Computed values

| Formula | Case | Functional | Result |
|---|---|---|---|
| SrPb2Sn3O6 | sheet | WC | computed band gap 1.92 eV |
| cristobalite-like boron orthophosphate | substitutional Sn on the P site, 1 in 5 | r²SCAN | length of lattice vector a 4.441 Å; c-axis lattice parameter 6.792 Å; mean dopant-site bond length (CN = 4) 1.936 Å; volume change per atom 6.061 % |